[PBEsol, with the gap widened to HSE06's] Y2TeS2 (P-3m1), carriers: holes: high-frequency dielectric constant with the band gap corrected to the HSE06 value = 7.0, total (electronic + ionic) dielectric constant with the gap shifted to that of HSE06 = 17.8
[PBEsol, with the gap widened to HSE06's] molybdic anhydride (MoO3) (#40), carriers: holes: high-frequency dielectric constant with the band gap corrected to the HSE06 value = 4.9, total (electronic + ionic) dielectric constant with the gap shifted to that of HSE06 = 20.8
[PBEsol, with the gap widened to HSE06's] GeSi7C8 (#25), carriers: both: high-frequency dielectric constant with the band gap corrected to the HSE06 value = 6.5, total (electronic + ionic) dielectric constant with the gap shifted to that of HSE06 = 9.8
[PBEsol, with the gap widened to HSE06's] c-trizirconium tetranitride, carriers: holes: high-frequency dielectric constant with the band gap corrected to the HSE06 value = 10.8, total (electronic + ionic) dielectric constant with the gap shifted to that of HSE06 = 41.1
[PBEsol, with the gap widened to HSE06's] AlLiC (#62), carriers: electrons: high-frequency dielectric constant with the band gap corrected to the HSE06 value = 6.6, total (electronic + ionic) dielectric constant with the gap shifted to that of HSE06 = 12.3
[PBEsol, with the gap widened to HSE06's] cadmium silicon diphosphide chalcopyrite, carriers: holes: high-frequency dielectric constant with the band gap corrected to the HSE06 value = 9.5, total (electronic + ionic) dielectric constant with the gap shifted to that of HSE06 = 12.0
[PBEsol, with the gap widened to HSE06's] BeCdTe2 (#115), carriers: holes: high-frequency dielectric constant with the band gap corrected to the HSE06 value = 7.0, total (electronic + ionic) dielectric constant with the gap shifted to that of HSE06 = 9.7
[PBEsol, with the gap widened to HSE06's] ZnGe4Te5 (#156), carriers: electrons: high-frequency dielectric constant with the band gap corrected to the HSE06 value = 22.5, total (electronic + ionic) dielectric constant with the gap shifted to that of HSE06 = 62.7
[PBEsol, with the gap widened to HSE06's] RhKTe2 (#166), carriers: electrons: high-frequency dielectric constant with the band gap corrected to the HSE06 value = 13.3, total (electronic + ionic) dielectric constant with the gap shifted to that of HSE06 = 15.4
[PBEsol, with the gap widened to HSE06's] YTlS2 (#166), carriers: both: high-frequency dielectric constant with the band gap corrected to the HSE06 value = 6.7, total (electronic + ionic) dielectric constant with the gap shifted to that of HSE06 = 25.3
[PBEsol, with the gap widened to HSE06's] Hg2GeSe4 (#82), carriers: holes: high-frequency dielectric constant with the band gap corrected to the HSE06 value = 9.1, total (electronic + ionic) dielectric constant with the gap shifted to that of HSE06 = 16.1
[PBEsol, with the gap widened to HSE06's] YS2 (C2/m): high-frequency dielectric constant with the band gap corrected to the HSE06 value = 6.0, total (electronic + ionic) dielectric constant with the gap shifted to that of HSE06 = 11.3
[PBEsol, with the gap widened to HSE06's] Al2SiO5 (#63), carriers: holes: high-frequency dielectric constant with the band gap corrected to the HSE06 value = 2.8, total (electronic + ionic) dielectric constant with the gap shifted to that of HSE06 = 10.8
[PBEsol, with the gap widened to HSE06's] RhRbTe2 (#166), carriers: electrons: high-frequency dielectric constant with the band gap corrected to the HSE06 value = 13.2, total (electronic + ionic) dielectric constant with the gap shifted to that of HSE06 = 15.4
[PBEsol, with the gap widened to HSE06's] CuAlTe2 (I-42d): high-frequency dielectric constant with the band gap corrected to the HSE06 value = 8.0, total (electronic + ionic) dielectric constant with the gap shifted to that of HSE06 = 9.5
[PBEsol, with the gap widened to HSE06's] GaAgSi2As2P2 (#5), carriers: holes: high-frequency dielectric constant with the band gap corrected to the HSE06 value = 12.3, total (electronic + ionic) dielectric constant with the gap shifted to that of HSE06 = 14.3
[PBEsol, with the gap widened to HSE06's] ZnCdTe2 (#115), carriers: holes: high-frequency dielectric constant with the band gap corrected to the HSE06 value = 7.3, total (electronic + ionic) dielectric constant with the gap shifted to that of HSE06 = 10.1
[PBEsol, with the gap widened to HSE06's] half-Heusler SnCoNb, carriers: holes: high-frequency dielectric constant with the band gap corrected to the HSE06 value = 20.7, total (electronic + ionic) dielectric constant with the gap shifted to that of HSE06 = 33.1
[PBEsol, with the gap widened to HSE06's] hexagonal GaInO3 (#194): high-frequency dielectric constant with the band gap corrected to the HSE06 value = 4.0, total (electronic + ionic) dielectric constant with the gap shifted to that of HSE06 = 12.4
[PBEsol, with the gap widened to HSE06's] indium(II) selenide (InSe) (#160): high-frequency dielectric constant with the band gap corrected to the HSE06 value = 7.5, total (electronic + ionic) dielectric constant with the gap shifted to that of HSE06 = 9.9
[PBEsol, with the gap widened to HSE06's] Al2GeTe (#122), carriers: holes: high-frequency dielectric constant with the band gap corrected to the HSE06 value = 10.1, total (electronic + ionic) dielectric constant with the gap shifted to that of HSE06 = 12.2
[PBEsol, with the gap widened to HSE06's] ZnAs2 (P21/c): high-frequency dielectric constant with the band gap corrected to the HSE06 value = 12.3, total (electronic + ionic) dielectric constant with the gap shifted to that of HSE06 = 14.2
[PBEsol, with the gap widened to HSE06's] aluminium orthovanadate (AlVO4) (#63), carriers: holes: high-frequency dielectric constant with the band gap corrected to the HSE06 value = 3.6, total (electronic + ionic) dielectric constant with the gap shifted to that of HSE06 = 8.7
[PBEsol, with the gap widened to HSE06's] cubic zirconium oxide sulfide, carriers: holes: high-frequency dielectric constant with the band gap corrected to the HSE06 value = 6.7, total (electronic + ionic) dielectric constant with the gap shifted to that of HSE06 = 16.7